LAK gives zirconium nitride (P6_3/mmc) a near-Fermi-level density of states (DOS, window half-width ≈ 0.4 eV) of 0.287 states/eV per atom. AM05 predicts that V2H (I41/amd) has a near-Fermi-level density of states (DOS, window half-width ≈ 0.4 eV) of 0.678 states/eV per atom. rev-vdW-DF2 gives a chlorine-for-selenium substitution in NbWS2Se2 (P-6m2) (with 12.5% chlorine) a near-Fermi-level density of states (DOS, window half-width ≈ 0.4 eV) of 0.300 states/eV per atom. r2SCAN meta-GGA predicts that intermetallic HfIr3 (Pm-3m) has a near-Fermi-level density of states (DOS, window half-width ≈ 0.4 eV) of 0.651 states/eV per atom. optB88-vdW gives an antimony-for-germanium substitution (2-fold site) in ordered Sn0.5Si1.5GeC (Pmm2) (+3% biaxial strain in the (001) plane (indexed on the ordered cell), 1 in 8) a near-Fermi-level density of states (DOS, window half-width ≈ 0.4 eV) of 0.226 states/eV per atom. GGA-PBEsol gives a neutral strontium monovacancy in strontium palladium oxide (SrPd3O4) (Pm-3n) (32 atoms per supercell) a near-Fermi-level density of states (DOS, window half-width ≈ 0.4 eV) of 0.499 states/eV per atom. GGA-PBEsol predicts that tungsten molybdenum nitride (W2MoN3) (R32) has a near-Fermi-level density of states (DOS, window half-width ≈ 0.4 eV) of 0.534 states/eV per atom. GFN1-xTB (tight binding) predicts that Si3C (P3m1) has a near-Fermi-level density of states (DOS, window half-width ≈ 0.4 eV) of 0.180 states/eV per atom. GGA-PBE predicts that Ta3Nb4VN8 (Cm) has a near-Fermi-level density of states (DOS, window half-width ≈ 0.4 eV) of 0.126 states/eV per atom. DFT-LDA gives ordered CuMnAs0.5Sb0.5 (P4mm) a near-Fermi-level density of states (DOS, window half-width ≈ 0.4 eV) of 0.410 states/eV per atom, a spin polarization ratio near the Fermi energy of -0.83 % and a highest spin magnetic moment among all atomic sites of 3.699 μB. r2SCAN+D3(BJ) gives TiMoSe2Te2 (P3m1) a near-Fermi-level density of states (DOS, window half-width ≈ 0.4 eV) of 0.308 states/eV per atom. r2SCAN meta-GGA predicts that cobalt nickel silicide (CoNi3Si8) (Cmmm) has a near-Fermi-level density of states (DOS, window half-width ≈ 0.4 eV) of 0.162 states/eV per atom. GGA-PBE predicts that Ge substituting for As (site 2 of 2) in NbMoAs2 (P-3m1) (1 in 16) has a near-Fermi-level density of states (DOS, window half-width ≈ 0.4 eV) of 0.470 states/eV per atom. GGA-PBE predicts that a neutral tin monovacancy in magnesium tin nitride (P-6m2) (32 atoms per supercell) has a near-Fermi-level density of states (DOS, window half-width ≈ 0.4 eV) of 0.564 states/eV per atom. GFN1-xTB (tight binding) gives a sheet of NbWS4 a near-Fermi-level density of states (DOS, window half-width ≈ 0.4 eV) of 0.567 states/eV per atom. GGA-PBEsol gives a neutral antimony monovacancy in ullmannite-type NiSbSe (24 atoms per supercell) a near-Fermi-level density of states (DOS, window half-width ≈ 0.4 eV) of 0.526 states/eV per atom. GGA-PBEsol predicts that a neutral barium monovacancy (site 1 of 2) in barium hafnium lead oxide (Ba3HfPb2O9) (P4/mmm) (30 atoms per supercell) has a near-Fermi-level density of states (DOS, window half-width ≈ 0.4 eV) of 0.672 states/eV per atom. r2SCAN meta-GGA gives a neutral Ti vacancy (site 1 of 3) in Ti5Nb2N7 (C2/m) (42-atom cell) a near-Fermi-level density of states (DOS, window half-width ≈ 0.4 eV) of 0.394 states/eV per atom. GGA-PBE gives a palladium-for-gold substitution (next to 2 Ag and 10 Au) in intermetallic AgAu7 (Fm-3m) (on 1 of 28 sublattice sites) a near-Fermi-level density of states (DOS, window half-width ≈ 0.4 eV) of 0.290 states/eV per atom. r2SCAN meta-GGA predicts that intermetallic CoPt2NiAl4 (Amm2) (with +1.5% equibiaxial strain parallel to (001) in the ordered crystal's frame) (remark: doubtful: a missing or small moment may come from starting with too little spin, or none) has a near-Fermi-level density of states (DOS, window half-width ≈ 0.4 eV) of 0.465 states/eV per atom. GGA-PBEsol gives a neutral Ta vacancy in ZrTa3C4 (Pm-3m) (32-atom cell) a near-Fermi-level density of states (DOS, window half-width ≈ 0.4 eV) of 0.258 states/eV per atom. GGA-PBEsol gives A15 trivanadium silicide (remark: doubtful) a near-Fermi-level density of states (DOS, window half-width ≈ 0.4 eV) of 1.161 states/eV per atom. GGA-PBE gives a neutral gold antisite on the zinc site in intermetallic AuLiZn2 (Fm-3m) (32 atoms per supercell) a near-Fermi-level density of states (DOS, window half-width ≈ 0.4 eV) of 0.263 states/eV per atom. optB88-vdW predicts that a phosphorus-for-selenium substitution (5-fold site) in thorium manganese selenide (ThMnSe3) (Cmcm) (with 16.7% phosphorus) (remark: not the ground state) has a near-Fermi-level density of states (DOS, window half-width ≈ 0.4 eV) of 0.481 states/eV per atom, a spin polarization ratio near the Fermi energy of -15.58 %, a net spin magnetisation per cell of 6.28 μB and a highest spin magnetic moment among all atomic sites of 3.672 μB.